Simulation summary

clean m-HfO2(-111), ligand transfer O* + BF3 → O-BF2* + F*, which hands F to a top Hf atom (originally bonded to 6 O), surface area of 1.31 nm² per cell
functional: r2SCAN+rVV10
zero-point energy change upon adsorption prior to reaction: 0.05 eV
ZPE correction to the reaction energy (separated reactants → product): 0.04 eV

GaN(0001)-(2×2):H with N adatoms, reaction SiH4(g) + H* → SiH3* + H2(g) (exchange with a surface group; the molecule's Si atom gives one of its own H atoms to the leaving group, and takes the surface's) at a surface N adatom, A = 1.05 nm² per surface cell
functional: r2SCAN+rVV10
ZPE shift of the initial-state adsorption energy (before reaction): 0.02 eV
ZPE(separated products) − ZPE(separated reactants): -0.16 eV

clean buckled-dimer Si(100)-p(2×2), reaction MoCl5 → MoCl4* + Cl* (dissociative adsorption), A = 1.18 nm² per surface cell
functional: r2SCAN+rVV10
remark: an electron probably moves on adsorption; the surface has already gained unpaired spins
ZPE shift of the initial-state adsorption energy (before reaction): 0.04 eV

Si0.5Ge0.5(100)-(2×1), with one F on each dimer atom, etch step (*Ge)(*Si)SiF2 + F2(g) → (*Si)SiF3 + *GeF (F2 breaking the Si-Ge back bond; once the site has reacted with 1 F2), at a site where one Si atom starts bonded to F at 1.59, F at 1.59, Si at 2.34, Ge at 2.38 Å, 1.22 nm² cell
functional: r2SCAN+rVV10
remark: one random arrangement of the alloy
zero-point energy change upon adsorption prior to reaction: 0.02 eV
ZPE correction to the reaction energy (separated reactants → product): 0.07 eV

bare anatase TiO2(101), etch step *TiBr + HBr(g) → *TiBr-Br + H (on 1 O) (HBr splitting its H-Br bond; once the site has reacted with 1 HBr), 1.16 nm² cell
functional: r2SCAN+rVV10
zero-point energy term in the adsorption energy of the pre-reaction complex: 0.03 eV

Mo(110), with half a layer of O in threefold hollows (2×1), etch step *Mo + *OH + HBr(g) → *Mo-Br + H2O(g) (HBr turning OH into H2O; once the site has reacted with 1 HBr), surface area of 1.12 nm² per cell
functional: r2SCAN+rVV10
zero-point energy change upon adsorption prior to reaction: 0 eV
ZPVE correction to ΔE_rxn (separated products relative to separated reactants): 0.06 eV